formula; case; functional; remark; result
α-cristobalite SiO2(101) with 4.9 single silanols per nm²; "surface O atom (bonded to H and Si, and to Al of the adsorbate; 0.1 Å below the adsorbate-free surface's top heavy atom) beside the adsorbed product of the step O-AlEt2* + NH3 → O-AlEt(NH2)* + C2H6 (earlier: AlEt3 monomer binds at O-H and loses Et as C2H6), coverage 0.61 per nm²"; HSE06 ΔSCF on r²SCAN+rVV10 geometries; "its lab check passed, but had no case like this; the product may have lower forms"; "O 1s core-level binding energy (CLBE, from the surface's pre-adsorption vacuum level, aligned to one measured peak) 540.02 eV; O 1s relative binding energy (substrate line set to zero) 2.07 eV"
F-terminated m-HfO2(-111) (18.3 F nm⁻²); "surface O atom (bonded to 3 Hf; 3.2 Å below the adsorbate-free surface's top heavy atom) beside intact adsorbed SiMe2(NMe2)2, coverage 0.76 per nm²"; PBEsol ΔSCF on r²SCAN+rVV10 geometries; "its lab check passed, but had no case like this; the surface is metastable, as it has a lower form; a bond of the surface opens"; "O 1s core-level binding energy (CLBE, from the surface's pre-adsorption vacuum level, aligned to one measured peak) 537.45 eV; O 1s relative binding energy (substrate line set to zero) -0.38 eV"
bare α-Al2O3(0001); "surface O atom (bonded to 3 Al, and to Al of the adsorbate; 0.2 Å below the adsorbate-free surface's top heavy atom; one of 3 alike) beside intact adsorbed AlMe2(OiPr), coverage 0.73 per nm²"; HSE06 ΔSCF on r²SCAN+rVV10 geometries; "its lab check passed, but had no case like this; at best metastable, as a reacted form is lower"; "O 1s core-level binding energy (CLBE, from the surface's pre-adsorption vacuum level, aligned to one measured peak) 536.13 eV; O 1s relative binding energy (substrate line set to zero) 0.89 eV"
bare a-InGaZnO4; O atom (bonded to C, and to Zn of the surface) of intact adsorbed HCOOH, coverage 0.86 per nm²; r²SCAN ΔSCF on r²SCAN+rVV10 geometries; "its lab check passed, but had no case like this; one small patch, and a learned potential made the glass; at best metastable, as a reacted form is lower; less sure, as electrons probably drifted into a level that the hole pulls down"; "O 1s core-level binding energy (CLBE, from the surface's pre-adsorption vacuum level, aligned to one measured peak) 538.96 eV; O 1s relative binding energy (substrate line set to zero) 2.92 eV; screening component of the substrate-referenced oxygen 1s binding-energy shift 1.46 eV"
Si(100)-(2×1), with one H on each dimer atom; "O atom (in C5H3F6O2; bonded to C, and to Si of the surface; accepting an H bond from O) of reacted hexafluoroacetylacetone (enol) (turned into C5H3F6O2 (with H from the slab, on Si)), coverage 0.85 per nm²"; HSE06 ΔSCF on r²SCAN+rVV10 geometries; "its lab check passed, but had no case like this; other products may be lower"; O 1s core-level binding energy (CLBE, from the surface's pre-adsorption vacuum level, aligned to one measured peak) 537.02 eV